Relaxed structures from a DFT study of these cases:
- an O vacancy with added H near the interface of amorphous ZrO2 on amorphous SiO2
- an O vacancy near the interface of amorphous ZrO2 on amorphous SiO2

They can include metastable forms and reference structures, such as a clean host or a free molecule. Learned potentials proposed many of the starting structures, and made any amorphous part.

A periodic cell (HO149Si35Zr40, net moment 1 μB), relaxed in r2SCAN:
225
Lattice="11 0 0 0 11 0 0 0 24.5741" pbc="T T T"
O 7.037 3.649 0.12
Zr 8.061 7.355 0.129
Si 8.036 2.344 0.197
Zr 3.256 10.722 0.267
O 0.752 8.607 0.496
O 1.204 3.264 0.572
O 7.085 1.199 0.918
Zr 4.346 7.566 0.938
O 9.345 2.783 1.084
Zr 10.627 4.661 1.162
O 1.543 0.24 1.337
O 8.741 5.732 1.327
O 6.264 8.012 1.312
Zr 10.768 10.232 1.286
O 9.036 8.66 1.5
Zr 7.306 10.06 1.565
O 3.951 0.831 1.896
O 3.368 9.218 1.944
O 9.112 0.141 2.076
Zr 2.24 2.13 2.112
O 4.184 3.292 2.442
O 0.581 5.959 2.379
O 3.424 6.671 2.511
Zr 5.69 1.911 2.677
O 7.419 2.941 2.958
Zr 7.814 4.938 2.998
O 0.235 9.112 3.043
O 5.854 10.792 2.95
O 0.291 1.698 3.081
Zr 9.328 1.923 3.184
O 9.805 4.173 3.246
Zr 1.694 7.653 3.309
O 1.796 3.691 3.439
O 5.873 5.429 3.488
O 7.634 9.242 3.457
Zr 3.833 4.938 3.633
Zr 9.405 8.313 3.645
Zr 3.702 10.457 3.563
O 2.62 1.087 4.012
O 8.258 6.624 4.092
Zr 0.329 5.073 4.432
O 8.292 0.628 4.507
O 2.762 8.797 4.576
O 5.49 1.707 4.67
O 2.212 6.035 4.687
O 10.938 7.138 4.663
Zr 6.71 10.238 4.958
Zr 1.183 2.089 5.098
O 10.007 2.438 5.296
O 7.502 4.398 5.34
O 4.708 10.255 5.264
O 3.921 3.921 5.396
Zr 6.577 6.308 5.448
O 6.196 8.284 5.481
O 9.322 8.995 5.613
O 0.338 0.24 5.707
O 4.56 6.332 5.73
O 1.28 3.966 5.902
O 10.095 5.293 6.155
Zr 4.199 8.421 6.244
Zr 9.293 0.411 6.259
Zr 4.546 2.226 6.376
Zr 8.859 3.684 6.56
O 2.512 1.703 6.705
Zr 2.821 5.249 6.701
Zr 9.893 7.269 6.67
O 7.398 10.639 6.87
O 7.882 6.66 7.064
O 2.985 9.832 7.208
Zr 1.066 10.159 7.213
O 8.428 1.861 7.326
O 0.619 8.171 7.356
O 4.945 0.615 7.607
O 6.01 2.906 7.708
O 3.213 7.078 7.685
O 5.126 8.824 8.021
O 10.105 10.524 7.974
O 3.473 3.777 8.056
O 1.252 5.54 8.08
O 0.125 2.891 8.197
Zr 6.819 0.971 8.406
O 8.823 4.264 8.54
Zr 1.963 2.287 8.679
O 5.618 5.77 8.657
H 6.817 8.474 8.739
O 1.566 0.252 8.87
O 9.821 6.671 8.895
Zr 3.872 10.543 9.022
Zr 7.767 5.988 9.092
Zr 1.605 7.363 9.124
Zr 10.828 4.586 9.241
Zr 5.165 3.88 9.402
Zr 4.692 7.462 9.435
O 6.945 7.948 9.56
O 3.637 1.594 9.695
O 3.041 8.769 9.677
O 8.466 1.018 9.837
O 6.008 10.54 9.765
O 0.33 8.836 10.01
Zr 10.22 10.635 9.976
O 3.212 6.256 10.241
O 6.087 2.206 10.271
O 1.437 3.549 10.448
O 6.993 4.566 10.372
O 0.701 6.064 10.604
Zr 8.062 2.845 10.77
O 8.955 9.254 10.856
O 9.873 3.776 10.997
Zr 10.124 7.445 11.038
O 10.992 0.978 11.142
O 4.05 3.857 11.194
Zr 6.987 9.528 11.214
O 5.051 8.385 11.357
O 3.873 10.721 11.47
Zr 4.239 1.807 11.671
Zr 2.464 5.141 11.709
Zr 0.261 2.675 12.06
Si 4.138 9.368 12.314
O 7.38 0.003 12.397
O 2.396 2.032 12.566
O 8.042 2.475 12.69
O 0.292 7.49 12.675
O 5.546 1.736 13.143
O 7.208 8.223 13.066
O 2.879 8.725 13.091
Si 8.432 7.055 13.245
Si 7.098 1.302 13.31
O 0.939 4.385 13.254
O 3.381 5.958 13.29
O 5.213 9.742 13.51
O 0.292 1.865 13.917
Si 1.841 1.471 14.022
O 7.683 5.857 14.121
O 2.067 10.907 14.114
Si 10.98 7.546 14.253
Si 6.168 8.666 14.273
O 9.386 7.787 14.413
Si 2.256 9.367 14.462
O 9.621 4.221 14.601
Si 4.285 6.082 14.614
O 5.34 7.335 14.598
Si 0.208 4.615 14.73
O 7.488 0.97 14.834
O 5 4.633 14.807
O 0.856 8.736 14.903
O 0.402 6.188 15.022
O 2.748 2.194 15.121
Si 8.304 4.904 15.277
O 7.039 9.408 15.419
O 3.289 9.243 15.7
O 7.187 3.868 15.875
Si 7.687 10.831 15.942
O 3.519 6.343 16.038
O 0.694 3.864 16.082
Si 5.581 3.9 16.138
O 4.967 2.417 16.408
O 9.24 10.84 16.433
Si 3.421 1.973 16.572
O 8.814 5.771 16.554
O 0.34 1.375 17.043
O 3.183 0.467 17.066
Si 3.385 9.884 17.178
O 6.872 0.231 17.272
Si 0.927 2.887 17.346
O 5.04 4.734 17.439
Si 4.296 6.184 17.458
Si 10.04 0.588 17.638
O 2.531 2.861 17.597
O 5.543 7.197 17.666
O 4.837 9.693 17.788
Si 8.933 5.742 18.154
O 2.41 9.095 18.196
O 9.175 1.718 18.442
Si 6.18 10.301 18.374
O 3.241 6.543 18.632
O 10.296 6.458 18.64
O 0.215 3.358 18.729
O 8.769 4.245 18.715
O 7.061 9.007 18.783
O 10.397 10.499 18.787
O 7.771 6.532 18.884
Si 6.52 7.486 18.92
Si 9.695 3.047 19.22
Si 2.631 7.911 19.29
O 5.931 0.184 19.691
O 1.223 7.577 19.928
Si 10.687 7.171 20.035
O 5.833 7.168 20.347
Si 9.876 10.139 20.283
O 9.857 8.527 20.39
O 3.59 8.429 20.511
O 8.401 10.72 20.613
O 9.592 2.905 20.843
Si 6.985 0.448 20.877
O 7.16 2.039 21.013
O 10.476 6.115 21.259
Si 4.664 7.568 21.378
O 10.884 10.843 21.351
Si 8.301 2.841 21.826
O 3.896 6.263 21.955
O 7.735 4.301 22.227
O 6.31 10.906 22.234
O 5.38 8.448 22.56
O 1.037 7.489 22.739
Si 0.387 0.288 22.813
O 0.949 1.828 22.815
Si 10.677 6.548 22.812
O 5.162 4.194 22.94
O 2.564 4.069 22.978
Si 3.831 5.112 23.112
O 8.547 2.052 23.241
O 1.685 10.243 23.157
O 9.426 7.419 23.309
Si 6.114 9.713 23.271
Si 6.652 4.598 23.409
Si 1.937 2.766 23.725
Si 1.584 8.627 23.709
O 6.723 6.131 23.846
O 10.838 5.338 23.883
O 7.503 9.347 24.032
O 10.377 10.971 24.008
O 3.162 8.582 24.075
O 3.06 1.754 24.322
O 3.863 5.879 24.531
O 5.227 10.234 24.539

A periodic cell (HO149Si35Zr40, net moment 1 μB), relaxed in r2SCAN:
225
Lattice="11 0 0 0 11 0 0 0 24.5741" pbc="T T T"
O 7.036 3.655 0.111
Zr 8.063 7.351 0.121
Si 8.03 2.348 0.191
Zr 3.255 10.721 0.272
O 0.757 8.607 0.483
O 1.206 3.259 0.57
O 7.076 1.205 0.909
Zr 4.345 7.565 0.941
O 9.34 2.785 1.079
Zr 10.632 4.664 1.161
O 1.538 0.244 1.328
O 8.743 5.734 1.327
O 6.265 8.007 1.295
Zr 10.764 10.228 1.269
O 9.046 8.662 1.474
Zr 7.304 10.063 1.539
O 3.94 0.83 1.906
O 3.361 9.217 1.949
O 9.108 0.144 2.048
Zr 2.234 2.129 2.116
O 4.178 3.292 2.44
O 0.587 5.958 2.37
O 3.43 6.672 2.517
Zr 5.681 1.911 2.68
O 5.844 10.783 2.939
O 7.414 2.938 2.955
Zr 7.824 4.935 3.004
O 0.237 9.12 3.028
O 0.287 1.683 3.083
Zr 9.322 1.921 3.164
O 9.813 4.167 3.243
Zr 1.697 7.665 3.316
O 1.784 3.683 3.439
O 7.632 9.222 3.411
O 5.881 5.41 3.497
Zr 3.845 4.941 3.634
Zr 9.41 8.302 3.621
Zr 3.69 10.453 3.576
O 2.615 1.088 4.031
O 8.264 6.617 4.093
Zr 0.339 5.083 4.428
O 8.28 0.621 4.471
O 10.953 7.151 4.639
O 2.751 8.804 4.588
O 5.467 1.703 4.666
O 2.221 6.028 4.687
Zr 6.696 10.203 4.904
Zr 1.164 2.086 5.094
O 10.001 2.421 5.289
O 4.697 10.248 5.276
O 3.907 3.899 5.389
O 7.535 4.387 5.356
O 6.182 8.264 5.435
Zr 6.592 6.293 5.465
O 9.298 9 5.572
O 0.325 0.233 5.738
O 4.572 6.307 5.733
O 1.278 3.954 5.904
O 10.112 5.323 6.142
Zr 9.274 0.406 6.216
Zr 4.202 8.409 6.273
Zr 4.508 2.204 6.372
Zr 8.908 3.692 6.577
O 2.464 1.665 6.744
Zr 2.841 5.246 6.694
Zr 9.893 7.304 6.673
O 7.372 10.643 6.795
O 7.886 6.636 7.07
O 0.638 8.191 7.322
O 2.947 9.822 7.328
Zr 1.031 10.191 7.278
O 8.457 1.851 7.351
O 4.901 0.582 7.584
O 3.208 7.077 7.639
O 6.004 2.852 7.692
O 9.992 10.421 7.941
O 5.17 8.746 8.007
O 3.492 3.763 8.055
O 1.26 5.577 8.06
O 0.127 2.979 8.218
Zr 6.79 0.893 8.308
O 8.93 4.312 8.525
O 5.686 5.734 8.647
Zr 1.947 2.329 8.669
O 9.826 6.786 8.858
O 1.236 0.37 8.965
Zr 7.785 6.024 9.107
Zr 1.702 7.434 9.09
Zr 3.955 10.498 9.081
Zr 10.863 4.713 9.214
Zr 5.264 3.855 9.392
Zr 4.887 7.481 9.507
O 3.558 1.508 9.692
O 3.157 8.743 9.742
O 5.952 10.46 9.704
O 8.294 0.73 9.751
Zr 10.237 10.741 9.885
O 6.992 7.664 9.976
O 0.432 8.931 9.952
O 3.336 6.249 10.211
O 6.093 2.12 10.315
O 7.125 4.386 10.271
O 1.378 3.587 10.49
O 0.799 6.147 10.564
Zr 8.142 2.585 10.748
O 9.09 9.326 10.883
O 10.307 1.47 10.995
Zr 10.214 7.55 11.027
O 4.058 3.828 11.139
Zr 7.071 9.489 11.092
O 9.762 4.037 11.231
O 5.101 8.448 11.443
O 3.886 10.74 11.535
Zr 4.266 1.798 11.65
Zr 2.529 5.188 11.637
H 9.385 4.838 11.659
Zr 0.298 2.741 12.137
Si 4.187 9.401 12.392
O 7.231 10.981 12.357
O 2.352 1.996 12.518
O 7.943 2.437 12.667
O 0.343 7.476 12.683
O 7.247 8.254 13.044
O 2.908 8.711 13.115
O 5.47 1.74 13.206
Si 8.453 7.07 13.218
Si 7.01 1.256 13.313
O 0.902 4.398 13.299
O 3.407 5.949 13.258
O 5.186 9.758 13.651
O 0.306 1.762 13.882
Si 1.874 1.438 14.009
O 7.704 5.869 14.099
O 2.164 10.896 14.142
Si 0.002 7.561 14.255
Si 6.206 8.66 14.271
O 9.409 7.797 14.384
Si 2.293 9.344 14.486
O 9.619 4.232 14.621
Si 4.314 6.08 14.581
O 5.391 7.308 14.567
O 7.476 0.923 14.814
Si 0.199 4.65 14.778
O 5.009 4.622 14.781
O 0.857 8.77 14.893
O 2.743 2.228 15.091
O 0.407 6.219 15.065
Si 8.295 4.928 15.277
O 7.093 9.357 15.438
O 3.283 9.185 15.748
O 7.187 3.885 15.874
Si 7.697 10.802 15.939
O 3.534 6.349 15.997
O 0.683 3.868 16.106
Si 5.579 3.906 16.123
O 4.972 2.421 16.388
O 9.249 10.848 16.427
Si 3.427 1.979 16.54
O 8.802 5.801 16.55
O 3.196 0.465 17.008
O 0.349 1.371 17.045
Si 3.38 9.888 17.195
O 6.87 0.208 17.262
Si 0.936 2.879 17.359
O 5.026 4.743 17.417
Si 4.299 6.204 17.425
Si 10.044 0.586 17.638
O 2.542 2.852 17.582
O 5.558 7.2 17.64
O 4.821 9.695 17.829
Si 8.931 5.749 18.15
O 2.385 9.144 18.229
O 9.185 1.717 18.444
Si 6.183 10.295 18.38
O 10.29 6.471 18.634
O 3.24 6.584 18.589
O 0.235 3.345 18.747
O 8.791 4.243 18.69
O 7.062 8.998 18.791
O 10.394 10.491 18.781
O 7.762 6.516 18.894
Si 6.515 7.479 18.913
Si 9.707 3.047 19.221
Si 2.624 7.93 19.286
O 5.946 0.19 19.689
O 1.226 7.561 19.924
Si 10.688 7.17 20.035
O 5.809 7.154 20.328
Si 9.882 10.139 20.282
O 9.865 8.528 20.396
O 3.581 8.433 20.513
O 8.41 10.72 20.619
O 9.597 2.916 20.843
Si 6.995 0.453 20.879
O 7.169 2.044 21.005
O 10.477 6.11 21.255
O 10.9 10.849 21.337
Si 4.657 7.568 21.372
Si 8.305 2.847 21.823
O 3.889 6.268 21.958
O 7.736 4.306 22.22
O 6.313 10.918 22.235
O 5.384 8.456 22.539
O 1.041 7.489 22.729
Si 0.398 0.288 22.802
O 0.958 1.828 22.809
Si 10.682 6.547 22.807
O 5.162 4.197 22.928
O 2.566 4.069 22.979
Si 3.831 5.113 23.112
O 1.694 10.242 23.148
O 8.547 2.057 23.237
O 9.428 7.416 23.3
Si 6.112 9.716 23.262
Si 6.651 4.602 23.399
Si 1.943 2.763 23.724
Si 1.591 8.626 23.699
O 6.723 6.136 23.83
O 10.844 5.339 23.88
O 7.503 9.345 24.018
O 10.381 10.967 23.989
O 3.168 8.58 24.072
O 3.067 1.752 24.32
O 3.868 5.876 24.532
O 5.23 10.233 24.536

A periodic cell (HO149Si35Zr40, charge -1), relaxed in r2SCAN:
225
Lattice="11 0 0 0 11 0 0 0 24.5741" pbc="T T T"
O 7.045 3.663 0.1
Zr 8.064 7.36 0.138
Si 8.035 2.352 0.189
Zr 3.269 10.728 0.264
O 0.758 8.622 0.488
O 1.224 3.262 0.558
O 7.077 1.207 0.887
Zr 4.338 7.56 0.956
O 9.348 2.783 1.07
Zr 10.63 4.655 1.159
O 1.547 0.256 1.301
O 8.745 5.733 1.31
O 6.259 8.012 1.29
Zr 10.771 10.252 1.286
O 9.04 8.672 1.479
Zr 7.301 10.079 1.548
O 3.945 0.843 1.891
O 3.39 9.235 1.928
O 9.1 0.149 2.046
Zr 2.234 2.133 2.12
O 0.594 5.939 2.353
O 4.156 3.301 2.461
O 3.41 6.681 2.524
Zr 5.669 1.926 2.692
O 7.411 2.936 2.928
O 5.846 10.804 2.94
O 0.277 1.67 3.049
Zr 7.812 4.936 2.993
O 0.231 9.134 3.027
Zr 9.319 1.925 3.176
O 9.803 4.168 3.225
Zr 1.665 7.654 3.327
O 7.617 9.24 3.416
O 1.752 3.665 3.457
O 5.866 5.41 3.454
Zr 9.396 8.322 3.63
Zr 3.7 10.456 3.567
Zr 3.842 4.96 3.673
O 2.606 1.078 4.003
O 8.244 6.634 4.054
Zr 0.318 5.074 4.43
O 8.277 0.629 4.475
O 10.937 7.147 4.602
O 2.741 8.811 4.568
O 5.462 1.718 4.667
O 2.193 6.025 4.695
Zr 6.702 10.219 4.936
Zr 1.167 2.089 5.085
O 10.003 2.442 5.273
O 7.524 4.393 5.296
O 4.701 10.252 5.266
O 3.872 3.888 5.398
Zr 6.581 6.301 5.442
O 6.171 8.27 5.424
O 9.288 9.021 5.565
O 0.313 0.233 5.654
O 4.551 6.293 5.679
O 1.241 3.955 5.921
O 10.083 5.326 6.117
Zr 9.28 0.409 6.231
Zr 4.199 8.392 6.257
Zr 4.512 2.205 6.391
Zr 8.869 3.696 6.557
O 2.465 1.66 6.701
Zr 2.785 5.219 6.727
Zr 9.852 7.29 6.681
O 7.377 10.65 6.83
O 7.841 6.648 7.021
Zr 1.053 10.136 7.149
O 2.984 9.822 7.229
O 8.427 1.863 7.309
O 0.662 8.152 7.282
O 4.933 0.6 7.605
O 3.182 7.053 7.631
O 6.012 2.877 7.682
O 10.068 10.443 7.896
O 3.461 3.714 8.041
O 5.136 8.749 8.005
O 1.242 5.496 8.14
O 0.074 2.877 8.269
Zr 6.822 0.936 8.381
O 8.859 4.321 8.491
O 5.596 5.731 8.605
Zr 1.903 2.265 8.663
O 1.4 0.233 8.839
O 9.796 6.875 8.754
Zr 3.89 10.489 9.018
Zr 7.779 6.042 9.097
Zr 1.642 7.364 9.091
Zr 10.762 4.616 9.334
Zr 5.197 3.868 9.364
Zr 4.814 7.445 9.477
O 3.535 1.484 9.703
O 3.097 8.732 9.693
O 5.97 10.476 9.725
O 8.459 0.98 9.812
Zr 10.309 10.614 9.899
O 6.887 7.657 9.95
O 0.406 8.83 9.981
O 3.246 6.23 10.231
O 6.038 2.127 10.255
O 6.992 4.467 10.299
O 1.446 3.534 10.48
O 0.693 6.111 10.652
Zr 8.036 2.776 10.778
O 8.996 9.254 10.764
Zr 10.042 7.422 10.887
O 9.882 3.583 11.013
Zr 6.997 9.423 11.093
O 0.034 0.864 11.209
O 4.072 3.815 11.161
O 5.01 8.394 11.46
Zr 4.26 1.766 11.635
Zr 2.503 5.075 11.642
O 3.847 10.712 11.561
Zr 0.298 2.59 12.058
Si 4.141 9.379 12.405
O 7.249 10.896 12.381
H 1.263 8.087 12.533
O 2.434 2.013 12.601
O 7.984 2.379 12.691
O 0.361 7.751 12.707
O 7.224 8.201 13.049
O 5.497 1.688 13.173
O 0.939 4.366 13.23
Si 8.462 7.041 13.193
O 2.82 8.749 13.17
Si 7.036 1.202 13.291
O 3.373 5.943 13.262
O 5.144 9.698 13.669
O 0.334 1.866 13.967
Si 1.887 1.499 14.065
O 7.73 5.861 14.112
Si 10.985 7.607 14.336
Si 6.193 8.616 14.272
O 2.105 10.935 14.258
O 9.407 7.819 14.377
O 9.631 4.194 14.61
Si 4.285 6.051 14.577
O 5.379 7.266 14.586
Si 2.289 9.401 14.589
Si 0.218 4.593 14.691
O 7.469 0.891 14.814
O 4.984 4.597 14.799
O 0.407 6.19 14.943
O 0.883 8.748 15.023
O 2.787 2.244 15.158
Si 8.323 4.902 15.269
O 7.081 9.324 15.438
O 3.317 9.228 15.812
O 7.192 3.892 15.884
Si 7.679 10.775 15.934
O 3.507 6.343 15.995
O 0.718 3.904 16.076
Si 5.587 3.918 16.144
O 9.228 10.833 16.45
O 4.988 2.441 16.477
O 8.851 5.773 16.541
Si 3.438 2.007 16.611
O 0.33 1.403 17.034
O 3.202 0.497 17.101
O 6.83 0.191 17.241
Si 0.924 2.914 17.335
Si 3.375 9.919 17.271
O 5.047 4.787 17.425
Si 4.292 6.232 17.414
Si 10.035 0.604 17.633
O 2.523 2.882 17.626
O 5.535 7.252 17.616
O 4.79 9.706 17.948
Si 8.921 5.748 18.143
O 2.349 9.157 18.259
O 9.167 1.732 18.438
Si 6.183 10.313 18.405
O 10.272 6.474 18.646
O 3.238 6.604 18.586
O 0.199 3.39 18.708
O 8.749 4.255 18.715
O 7.736 6.532 18.839
O 7.067 9.017 18.8
O 10.412 10.523 18.782
Si 6.498 7.502 18.891
Si 9.688 3.064 19.213
Si 2.612 7.933 19.303
O 5.976 0.236 19.695
O 1.22 7.536 19.933
Si 10.676 7.173 20.044
O 5.794 7.164 20.304
Si 9.9 10.158 20.281
O 9.87 8.546 20.382
O 3.566 8.438 20.528
O 8.431 10.746 20.617
O 9.614 2.928 20.836
Si 7.021 0.482 20.89
O 7.188 2.072 21.011
O 10.455 6.122 21.264
O 10.92 10.854 21.337
Si 4.66 7.578 21.371
Si 8.328 2.871 21.828
O 3.902 6.274 21.957
O 7.758 4.33 22.219
O 6.338 10.934 22.235
O 5.401 8.476 22.515
O 1.035 7.494 22.735
Si 0.41 0.29 22.809
O 0.965 1.832 22.804
Si 10.675 6.553 22.82
O 5.178 4.205 22.914
O 2.579 4.07 22.963
Si 3.843 5.114 23.11
O 1.704 10.241 23.144
O 8.565 2.072 23.233
O 9.427 7.427 23.31
Si 6.128 9.726 23.259
Si 6.664 4.617 23.395
Si 1.959 2.764 23.716
Si 1.595 8.629 23.707
O 6.724 6.151 23.822
O 10.842 5.333 23.871
O 7.511 9.351 24.016
O 10.386 10.969 23.988
O 3.174 8.569 24.067
O 3.091 1.75 24.283
O 3.873 5.87 24.531
O 5.237 10.247 24.518

A periodic cell (HO149Si35Zr40, charge -1), relaxed in r2SCAN:
225
Lattice="11 0 0 0 11 0 0 0 24.5741" pbc="T T T"
O 7.039 3.672 0.091
Zr 8.059 7.369 0.129
Si 8.025 2.359 0.181
Zr 3.258 10.742 0.261
O 0.743 8.635 0.479
O 1.212 3.27 0.557
O 7.07 1.22 0.894
Zr 4.332 7.579 0.95
O 9.34 2.795 1.059
Zr 10.626 4.672 1.159
O 1.542 0.267 1.301
O 8.741 5.749 1.311
O 6.255 8.015 1.286
Zr 10.763 10.263 1.279
O 9.034 8.687 1.477
Zr 7.298 10.089 1.548
O 3.943 0.857 1.885
O 3.374 9.246 1.935
O 9.097 0.164 2.045
Zr 2.232 2.148 2.113
O 0.596 5.958 2.352
O 4.16 3.317 2.455
O 3.412 6.698 2.523
Zr 5.671 1.941 2.692
O 7.409 2.958 2.928
O 5.841 10.819 2.942
O 0.278 1.697 3.042
Zr 7.81 4.958 2.996
O 0.234 9.15 3.022
Zr 9.319 1.946 3.165
O 9.803 4.187 3.221
Zr 1.672 7.676 3.324
O 7.612 9.256 3.418
O 1.76 3.684 3.452
O 5.866 5.435 3.461
Zr 9.397 8.342 3.631
Zr 3.701 10.476 3.564
Zr 3.846 4.975 3.664
O 2.607 1.096 3.998
O 8.244 6.656 4.057
Zr 0.323 5.094 4.426
O 8.274 0.653 4.466
O 10.944 7.167 4.602
O 2.743 8.831 4.581
O 5.465 1.738 4.672
O 2.201 6.045 4.693
Zr 6.704 10.246 4.937
Zr 1.174 2.116 5.078
O 10.005 2.464 5.269
O 7.525 4.421 5.298
O 4.702 10.275 5.267
O 3.884 3.914 5.396
O 6.18 8.299 5.447
Zr 6.592 6.328 5.453
O 0.317 0.259 5.63
O 9.296 9.045 5.559
O 4.561 6.328 5.689
O 1.251 3.975 5.916
O 10.089 5.344 6.112
Zr 9.283 0.437 6.217
Zr 4.207 8.426 6.257
Zr 4.526 2.238 6.401
Zr 8.872 3.723 6.556
O 2.473 1.689 6.705
Zr 2.798 5.251 6.717
Zr 9.871 7.31 6.682
O 7.38 10.683 6.83
O 7.866 6.675 7.033
Zr 1.064 10.167 7.116
O 2.994 9.865 7.235
O 8.433 1.888 7.306
O 0.694 8.185 7.26
O 4.95 0.635 7.623
O 6.027 2.922 7.682
O 3.221 7.079 7.652
O 10.07 10.449 7.863
O 3.484 3.751 8.043
O 5.15 8.802 8.018
O 1.261 5.525 8.106
O 0.072 2.894 8.271
Zr 6.84 0.981 8.386
O 8.853 4.346 8.487
O 5.665 5.792 8.618
Zr 1.907 2.328 8.657
O 9.862 6.882 8.748
O 1.351 0.271 8.831
Zr 3.896 10.514 9.028
Zr 7.838 6.084 9.112
Zr 1.626 7.39 9.074
Zr 10.765 4.664 9.337
Zr 5.221 3.921 9.383
Zr 4.807 7.464 9.442
O 3.514 1.491 9.701
O 3.073 8.755 9.674
O 8.49 1.008 9.808
O 5.967 10.522 9.775
Zr 10.403 10.71 9.847
O 7.038 7.777 9.961
O 0.322 8.867 9.96
O 6.054 2.17 10.224
O 3.287 6.243 10.212
O 7.01 4.52 10.326
O 1.467 3.568 10.485
O 0.757 6.107 10.593
Zr 8.054 2.815 10.779
O 9.901 3.593 11.005
Zr 10.151 7.4 11.031
O 9.086 9.421 11.143
O 0.066 0.896 11.222
O 4.079 3.835 11.16
Zr 6.857 9.42 11.164
O 4.985 8.38 11.415
O 3.849 10.704 11.522
Zr 4.243 1.787 11.623
Zr 2.505 5.145 11.656
H 9.079 9.929 11.979
Zr 0.322 2.641 12.074
Si 4.098 9.367 12.378
O 7.455 10.874 12.427
O 2.443 2.017 12.604
O 7.998 2.405 12.688
O 0.298 7.454 12.69
O 5.542 1.604 13.092
O 7.192 8.168 13.061
O 2.844 8.707 13.145
Si 8.436 7.01 13.211
Si 7.095 1.191 13.283
O 0.939 4.375 13.264
O 3.411 5.926 13.282
O 5.198 9.704 13.564
O 0.331 1.854 13.954
Si 1.879 1.464 14.054
O 7.694 5.81 14.104
O 2.087 10.899 14.184
Si 10.964 7.52 14.259
Si 6.18 8.619 14.28
O 9.368 7.759 14.4
Si 2.224 9.35 14.509
O 9.632 4.188 14.649
Si 4.294 6.043 14.614
O 5.354 7.292 14.63
Si 0.22 4.597 14.737
O 7.46 0.923 14.832
O 5.006 4.593 14.827
O 0.81 8.732 14.922
O 0.39 6.173 15.047
O 2.784 2.192 15.153
Si 8.309 4.889 15.284
O 7.059 9.356 15.428
O 3.252 9.197 15.749
O 7.198 3.858 15.908
Si 7.684 10.792 15.937
O 3.518 6.308 16.037
O 0.728 3.858 16.094
Si 5.594 3.881 16.163
O 9.241 10.83 16.424
O 4.993 2.397 16.456
Si 3.444 1.96 16.603
O 8.791 5.792 16.553
O 0.35 1.363 17.044
O 3.207 0.451 17.088
Si 3.376 9.867 17.207
O 6.87 0.186 17.271
Si 0.943 2.874 17.35
O 5.038 4.72 17.458
Si 4.298 6.173 17.455
Si 10.041 0.58 17.626
O 2.543 2.837 17.629
O 5.556 7.174 17.662
O 4.828 9.652 17.814
Si 8.929 5.741 18.149
O 2.386 9.111 18.235
O 9.177 1.71 18.429
Si 6.177 10.27 18.379
O 10.288 6.465 18.637
O 3.247 6.556 18.626
O 0.225 3.342 18.731
O 8.782 4.235 18.689
O 7.062 8.981 18.799
O 10.394 10.491 18.776
O 7.767 6.505 18.913
Si 6.516 7.461 18.928
Si 9.7 3.038 19.208
Si 2.626 7.908 19.302
O 5.929 0.169 19.685
O 1.225 7.546 19.936
Si 10.682 7.167 20.037
O 5.812 7.148 20.346
Si 9.879 10.143 20.276
O 9.867 8.531 20.389
O 3.584 8.435 20.517
O 8.401 10.717 20.603
O 9.591 2.904 20.83
Si 6.986 0.449 20.867
O 7.161 2.041 20.982
O 10.463 6.117 21.261
O 10.887 10.859 21.333
Si 4.658 7.574 21.383
Si 8.294 2.845 21.807
O 3.88 6.28 21.964
O 7.725 4.307 22.191
O 6.311 10.924 22.227
O 5.383 8.469 22.543
O 1.032 7.503 22.731
Si 0.391 0.3 22.799
O 0.951 1.841 22.797
Si 10.673 6.56 22.812
O 5.16 4.212 22.921
O 2.562 4.082 22.968
Si 3.828 5.123 23.116
O 1.688 10.254 23.134
O 8.533 2.061 23.222
O 9.424 7.435 23.302
Si 6.114 9.728 23.265
Si 6.654 4.617 23.382
Si 1.942 2.773 23.712
Si 1.582 8.643 23.7
O 6.735 6.152 23.803
O 10.838 5.347 23.872
O 7.504 9.362 24.017
O 10.376 10.986 23.987
O 3.159 8.59 24.069
O 3.076 1.762 24.28
O 3.867 5.883 24.536
O 5.23 10.251 24.529
